Calculated properties

amorphous SiO2 surface with 4.1 fluorine atoms per square nanometer, etch step (*O)2SiF2 + HF(g) → (*O)SiF3 + *OH (HF breaking the Si-O back bond; once the site has reacted with 1 HF), attack on the 1.60 Å bond of the Si with pre-reaction bonds to F (1.56, 1.57 Å) and O (1.60, 1.60 Å), in a cell of 1.45 nm² by r²SCAN+rVV10 (remark: not checked against measurements; one patch of a glass that a learned potential made; one site of one small amorphous model; the surface is metastable, as it has a lower form) -> ΔE_ads prior to reaction (< 0 when bound) -0.45 eV, reaction energy from separated reactants to product -0.47 eV, ΔE_r for the best of the sites examined (separated reactants to product) -0.73 eV
clean adatom-covered Si(111)-(2×2) surface, reaction SiH2I2(g) → SiH2I* + I* (dissociative adsorption; SiH2I goes to the Si rest atom and I to the Si adatom) at an adatom and the nearest rest atom (bare Si and bare Si), lateral cell area of 1.54 nm² by r²SCAN+rVV10 (remark: not checked against measurements) -> adsorption energy of the reactant before it reacts (negative values mean binding) -0.61 eV, reaction energy relative to the separated reactants -2.44 eV
Ge(111), with one F on each top Ge atom, etch step (*Ge)GeF3 + HCl(g) → *GeH + GeClF3(g) (HCl breaking the last Ge-Ge back bond; once the site has reacted with 2 F2), 1.25 nm² cell by RPBE//r²SCAN+rVV10 (remark: not checked against measurements; an adsorbed atom starts beneath the surface) -> ΔE_ads before reaction (negative if bound) 0.31 eV, minimum ΔE_rxn over the sites sampled (separated reactants → separated products) -0.93 eV
bare α-Al2O3(0001), reaction AlMe2(OiPr) → AlMe(OiPr)* + Me* (dissociative adsorption), lateral cell size 1.37 nm² by HSE06-D3(BJ)//r²SCAN+rVV10 (remark: not checked against measurements) -> ΔE_ads of the pre-reaction complex (negative when bound) -5.17 eV, reaction energy relative to the separated reactants -5.19 eV, reaction energy referenced to the separated reactants, for the most favorable site found -5.23 eV
clean GaSb(110), reaction NH2N(CH3)2(g) → NH2* + N(CH3)2* (dissociative adsorption; NH2 goes to the Sb atom and N(CH3)2 to the Ga atom) at two bonded surface atoms (bare Ga and bare Sb), 1.58 nm² cell by r²SCAN+rVV10 (remark: not checked against measurements) -> adsorption energy of the reactant before it reacts (negative values mean binding) -1.35 eV, reaction energy relative to the separated reactants -1.51 eV
(0001) face of β-Si3N4 bearing 6.0 NH2 and 6.0 NH per 100 Å², reaction N-SiH2(NEt2)* + N2H4 → N-SiH2(NHNH2)* + HNEt2 (co-reactant's ligand exchange; following N-H* + SiH2(NEt2)2 → N-SiH2(NEt2)* + HNEt2; the grafted Si is bonded to one NH of the surface), lateral cell size 1.50 nm² by HSE06-D3(BJ)//r²SCAN+rVV10 with a CCSD(T) cluster correction (remark: not checked against measurements) -> ΔE_ads of the pre-reaction complex (negative when bound) -0.43 eV, reaction energy from separated reactants to separated products 0.04 eV, energy of reaction with all products still adsorbed, relative to the isolated reactants -0.29 eV, energy cost of releasing the product molecule from the surface into the gas phase 0.33 eV
(11-20) surface of AlN, otherwise clean, reaction N2H4(g) + H* → N2H3* + H2(g) (exchange with a surface group; the molecule's H atom bonds to the surface group's H atom, and the rest of the molecule stays on the surface) at a surface Al atom, lateral cell size 1.07 nm² by RPBE//r²SCAN+rVV10 (remark: not checked against measurements) -> ΔE_ads of the pre-reaction complex (negative when bound) -1.46 eV, reaction energy from separated reactants to separated products -0.77 eV, energy of reaction with all products still adsorbed, relative to the isolated reactants -0.75 eV, energy cost of releasing the product molecule from the surface into the gas phase -0.02 eV
bare GaN(10-10), etch step CCl4(g) → CCl3 (on 2 Ga) + Cl (on 1 Ga), where the CCl3 is held only through its Cl, with no bond from its C to the surface (CCl4 breaking its C-Cl bond), 0.99 nm² cell by rev-vdW-DF2//r²SCAN+rVV10 (remark: not checked against measurements) -> ΔE_ads prior to reaction (< 0 when bound) -0.72 eV
amorphous HfO2 surface with an OH density of 6.7 nm⁻², reaction O-AlMe2* + H2O → O-AlMe(OH)* + CH4 (co-reactant's ligand exchange; following O-H* + AlMe3 → O-AlMe2* + CH4; the grafted Al is bonded to one O and one OH of the surface), lateral cell area of 1.19 nm² by rev-vdW-DF2//r²SCAN+rVV10 (remark: not checked against measurements; one patch of a glass that a learned potential made) -> adsorption energy of the reactant before it reacts (negative values mean binding) -0.61 eV, reaction energy for the lowest-energy site found, between separated reactants and separated products -2.00 eV
Cl-covered Ge(001)-2×1, reaction GeH2(g) + Cl* → GeH2Cl* (insertion in a surface bond) at a surface Sn atom next to Ge, 2.56 nm² cell by r²SCAN+rVV10 (remark: not checked against measurements) -> adsorption energy of the reactant before it reacts (negative values mean binding) -1.49 eV, reaction energy relative to the separated reactants -2.36 eV
slab of Si0.5Ge0.5(100) with OH and H bonded to the Si and Ge atoms of each dimer, respectively, on alternating sides of the row, etch step (*Ge)2(*GeH)Si(OH) + HF(g) → (*Ge)2SiF(OH) + *GeH2 (HF breaking the Si-Ge dimer bond), attack on the 2.46 Å bond of the Si with pre-reaction bonds to O (1.66 Å) and Ge (2.39, 2.39, 2.46 Å), in a cell of 1.22 nm² by HSE06-D3(BJ)//r²SCAN+rVV10 with a ωB97M-V cluster correction (remark: not checked against measurements; one random arrangement of the alloy) -> ΔE_ads prior to reaction (< 0 when bound) -0.61 eV, reaction energy from separated reactants to product -1.48 eV
C(100)-(2×1):H diamond with one H per dimer C, etch step (*C)2(*CH)CH + H2O(g) → (*C)2CH(OH) + *CH2 (H2O breaking the C-C dimer bond), 1.01 nm² slab model by rev-vdW-DF2//r²SCAN+rVV10 (remark: not checked against measurements) -> ΔE_ads prior to reaction (< 0 when bound) -0.12 eV, reaction energy from separated reactants to product 1.69 eV
clean NiO(100), etch step CCl4(g) → CCl3 (on 2 Ni) + Cl (on 1 Ni), where the CCl3 is held only through its Cl, with no bond from its C to the surface (CCl4 breaking its C-Cl bond), A = 1.38 nm² per surface cell by RPBE//r²SCAN+rVV10 (remark: not checked against measurements; no Hubbard U) -> ΔE_ads before reaction (negative if bound) 0.40 eV, reaction energy from the separated reactants to the product 0.67 eV, E_product − E_reactants for the same dissociation (reactants separated, product the lowest in energy found and possibly bonded otherwise than written) -0.15 eV